At the r2SCAN level, BaNi$_{4}$F$_{12}$ (#139) shows an E$_{f}$ of -2.41 eV per atom.
According to PBEsol, Ti$_{7}$O$_{8}$N$_{3}$ (#12) has an E$_{f}$ of -2.67 eV per atom.
At the r2SCAN level, Na$_{4}$Ag$_{2}$O (#129) shows an E$_{f}$ of -0.50 eV per atom.
According to r2SCAN, Al$_{2}$SnO$_{5}$ (#55) has an E$_{f}$ of -2.68 eV per atom.
According to HSEsol, HgBe3Te4 (I-42m) has an E$_{f}$ of -0.41 eV per atom.
According to r2SCAN+U+rVV10, CdI2-type CoO$_{2}$ has an E$_{f}$ of -0.81 eV per atom.
At the r2SCAN+U level, MnSnGeO5 (Pnma) shows an E$_{f}$ of -1.93 eV per atom.
At the r2SCAN0 level, Rb$_{2}$KBa$_{2}$W$_{2}$O$_{8}$(AsO$_{4}$) (#2) shows an E$_{f}$ of -2.43 eV per atom.
According to revTPSS, Y$_{2}$InSi$_{2}$ (#127) has an E$_{f}$ of -0.80 eV per atom.
According to r2SCAN, Ti$_{5}$Re$_{8}$Cu (#123) has an E$_{f}$ of -0.33 eV per atom.
According to r2SCAN+D4, 2H-MoS$_{2}$ has an E$_{f}$ of -1.00 eV per atom. Experimentally, it has a formation enthalpy of -65.8 kcal/mol (298 K, crystalline, fluorine bomb calorimetry).
According to r2SCAN+rVV10, ordered Ge$_{0.5}$Si$_{0.5}$As (#160) has an E$_{f}$ of -0.06 eV per atom.
At the r2SCAN+rVV10 level, Ba$_{3}$Bi$_{4}$ (#43) shows an E$_{f}$ of -0.97 eV per atom.
According to r2SCAN, IrSbTe (#198) has an E$_{f}$ of -0.48 eV per atom.
At the r2SCAN level, NbRuSi (#189) shows an E$_{f}$ of -0.70 eV per atom.
At the r2SCAN level, Hf3Ti2NbN6 (C2/m) shows an E$_{f}$ of -1.77 eV per atom.